Calculated properties

When the reaction Cr* + 3 F* + 3 SiCl4(g) → Cr vacancy + CrCl3(g) + 3 SiFCl3(g) at a top Cr atom (originally bonded to 5 F) on fivefold site of CrF₃(01-12) (surface area of 1.27 nm² per cell) is calculated with RPBE//r2SCAN+rVV10 (remark: r2SCAN+rVV10 missed its lab check on which materials etch; includes a rearrangement of the surface), the overall reaction energy per atom removed is 1.51 eV. When the etch reaction MnCl2(s) + CF3COOH(g) → MnCl(CF3COO)(g) + HCl(g) of bulk MnCl₂ crystal (R-3m) is calculated with RPBE//r2SCAN+rVV10 (remark: only r2SCAN+rVV10 has a lab check's verdict), the overall reaction energy per atom removed is 1.19 eV. When the etch reaction ZnCl2(s) + Htfac(g) → ZnCl(tfac)(g) + HCl(g) (tfac = trifluoroacetylacetonate) of bulk ZnCl₂ crystal (Pna21) is calculated with rev-vdW-DF2//r2SCAN+rVV10 (remark: only r2SCAN+rVV10 has a lab check's verdict), the overall reaction energy per atom removed is 1.54 eV. We ran RPBE//r2SCAN+rVV10 on the reaction Hf* + 4 F* + 3 H2(g) → Hf vacancy + HfH3F(g) + 3 HF(g) at a top Hf atom (originally bonded to 6 F; already out on the surface, 6.3 Å from its lattice site) on fluorinated monoclinic HfO₂(-111) surface at a F coverage of 18.3 nm⁻² (1.31 nm² cell of a rebuilt version of the surface) (remark: r2SCAN+rVV10 missed its lab check on which materials etch; the surface has many rebuilt forms, and lower ones may exist; the surface is metastable, as it has a lower form) and found that its overall reaction energy per atom removed is 7.39 eV. We ran RPBE//r2SCAN+rVV10 on the reaction Hf* + 4 Cl* + 4 H2O(g) → Hf vacancy + Hf(OH)4(g) + 4 HCl(g) at a top Hf atom (originally bonded to 4 O and 3 Cl) on Cl-terminated m-HfO₂(-111) (9.2 Cl nm⁻²) (surface area of 1.31 nm² per cell) (remark: r2SCAN+rVV10 missed its lab check on which materials etch; includes the strain of a crowded layer; may include a rearrangement of the surface) and found that its overall reaction energy per atom removed is -0.95 eV. When the reaction Al* + 3 F* + NH3(g) → Al vacancy + AlF2(NH2)(g) + HF(g) at a top Al atom (originally bonded to 3 F and 3 O) on fluorinated α-Al2O3(0001), with 10.2 F per nm² (in a rebuilt form of the surface, 1.37 nm² cell) is calculated with HSE06-D3(BJ)//r2SCAN+rVV10 (remark: r2SCAN+rVV10 missed its lab check on which materials etch; the surface has many rebuilt forms, and lower ones may exist), the overall reaction energy per atom removed is 5.36 eV. When the reaction Al* + 3 F* + 2 N2H4(g) → AlF3(N2H4)2(g) at the added Al atom (originally bonded to 5 F) on AlF₃/α-AlF₃(01-12) with one AlF₃ unit added (surface area of 1.92 nm² per cell) is calculated with HSE06-D3(BJ)//r2SCAN+rVV10 (remark: not checked against measurements), the overall reaction energy per atom removed is 0.38 eV. We ran RPBE//r2SCAN+rVV10 on the reaction Hf* + 4 F* + 2 HI(g) → Hf vacancy + HfF2I2(g) + 2 HF(g) at a top Hf atom (originally bonded to 6 F) on amorphous form of HfOF₂ (surface area of 1.39 nm² per cell) (remark: r2SCAN+rVV10 missed its lab check on which materials etch; one site of one small amorphous model) and found that its overall reaction energy per atom removed is 1.48 eV. We ran r2SCAN+rVV10 on the etch reaction CuCl(s) + 2 SMe2(g) → CuCl(SMe2)2(g) of bulk CuCl crystal (F-43m) and found that its overall reaction energy per atom removed is -0.13 eV. We ran RPBE//r2SCAN+rVV10 on the etch reaction FeF3(s) + HCl(g) → FeF2Cl(g) + HF(g) of bulk FeF₃ crystal (R-3c) (remark: only r2SCAN+rVV10 has a lab check's verdict) and found that its overall reaction energy per atom removed is 0.95 eV. We ran RPBE//r2SCAN+rVV10 on the reaction Sr* + 2 F* + Hdmae(g) → Sr vacancy + SrF(dmae)(g) + HF(g) (dmae = 2-dimethylaminoethoxide) at a top Sr atom (originally bonded to 7 F) on SrF₂(111) surface (surface area of 1.29 nm² per cell) (remark: r2SCAN+rVV10 missed its lab check on which materials etch) and found that its overall reaction energy per atom removed is 5.56 eV. When the etch reaction ZnF2(s) + iPrOH(g) → ZnF(OiPr)(g) + HF(g) of bulk ZnF₂ crystal (P42/mnm) is calculated with ωB97M-V//r2SCAN+rVV10 (remark: only r2SCAN+rVV10 has a lab check's verdict), the overall reaction energy per atom removed is 3.04 eV. When the reaction Sc* + 3 F* + 3 NH3(g) → Sc vacancy + Sc(NH2)3(g) + 3 HF(g) at a top Sc atom (originally bonded to 5 F) on fivefold site of ScF₃(100) (surface area of 1.62 nm² per cell) is calculated with rev-vdW-DF2//r2SCAN+rVV10 (remark: r2SCAN+rVV10 missed its lab check on which materials etch; includes a rearrangement of the surface; the vacancy's form may be peculiar to r2SCAN+rVV10), the overall reaction energy per atom removed is 9.10 eV. When the reaction Sn* + 4 F* + 4 CH3COOH(g) → Sn vacancy + Sn(CH3COO)4(g) + 4 HF(g) at a top Sn atom (originally bonded to 6 F) on SnF₄(001) surface (surface area of 1.65 nm² per cell) is calculated with HSE06-D3(BJ)//r2SCAN+rVV10 (remark: r2SCAN+rVV10 missed its lab check on which materials etch), the overall reaction energy per atom removed is 3.56 eV. When the reaction Ti* + 4 F* + 4 HI(g) → Ti vacancy + TiI4(g) + 4 HF(g) at a top Ti atom (originally bonded to 4 O and 2 F) on anatase TiO₂(101) covered with 10.3 F per nm² (surface area of 1.16 nm² per cell) is calculated with HSE06-D3(BJ)//r2SCAN+rVV10 (remark: r2SCAN+rVV10 missed its lab check on which materials etch), the overall reaction energy per atom removed is 4.40 eV. When the etch reaction PdCl2(s) + 2 CF3COOH(g) → Pd(CF3COO)2(g) + 2 HCl(g) of bulk PdCl2 (Pnnm) is calculated with RPBE//r2SCAN+rVV10 (remark: only r2SCAN+rVV10 has a lab check's verdict), the overall reaction energy per atom removed is 1.44 eV.